Calculated properties

We ran r2SCAN meta-GGA on the (001) La2SnO surface (space group P4/nmm, #129) and found that its work function φ is 3.35 eV.
When CdTe (space group Pnnm) is calculated with r2SCAN+rVV10, the incompressibility is 30 GPa. As measured, CdTe (cubic ZnS type, F-43m) has a bulk modulus of 42 GPa (mean cation polyhedral modulus, equals crystal's by symmetry).
We ran HSE06 hybrid DFT on HgCdIn6Ge6Sb2O28 (space group C2/m, #12) and found that its theoretical band-gap energy (incl. SOC) is 2.70 eV.
We ran r2SCAN meta-GGA on NaLiMg3W5N10 (space group Pm) and found that its E_f is -0.91 eV per atom.
We ran r2SCAN meta-GGA on Sr2AgTcO6 (space group P21/c, #14) and found that its modulus of elasticity in shear is 30 GPa and its modulus of elasticity is 83 GPa.
When CsRbWMo2Tc3Sb3Se3 (space group P21/m, #11) is calculated with HSE06 hybrid DFT, the theoretical band gap is 0.46 eV.
When CoNiPt (space group Imm2, #44) is calculated with r2SCAN meta-GGA, the magnetic moment is 1.03 μ_B/atom.
When SnGeSi8 (space group Cm, #8) is calculated with r2SCAN meta-GGA, the incompressibility is 87 GPa.
We ran r2SCAN meta-GGA on VW12Pb (space group P4/nmm, #129) and found that its density ρ is 17.44 g/cc, its formation energy with respect to competing phases is 38 meV/atom, its E_coh per atom is 7.36 eV per atom and its N(EF) is 0.37 per eV per atom.
We ran r2SCAN+D4 on TeSO6 (space group C2/m, #12) and found that its average volume per atom is 12.7 Å^3/atom.
When KLiY2Ge2S6 (space group P21/m, #11) is calculated with r2SCAN+rVV10, the average surface energy γ_avg of the Wulff particle is 0.38 J/m², the area fraction of the dominant facet family in the Wulff shape is 33 %, the flatness of the equilibrium crystal shape is 1.11, the elongation of the Wulff shape is 1.69, the ECS sphericity is 0.84 and the formation energy of a 5 nm nanoparticle is -1.407 eV per atom.
We ran HSE06 hybrid DFT on BaLa2MgSe5 (space group I4/mcm) and found that its E_f is -2.08 eV per atom.